Simulation summary

According to rev-vdW-DF2, Al(Me-amd)(CH3)2* → Al(Me-amd)(CH3)* + CH3* on the Al/Ru-terminated RuAl(110) surface (Me-amd: N,N'-dimethylacetamidinate) has a TS Al···C distance (bond cleavage) of 2.44 Å, an imaginary frequency of the transition state (magnitude, rigid slab) of 94 cm-1, a q_Bader(ads) at the TS of 0.04 e and a ZPE difference between transition state and initial state of -0.04 eV.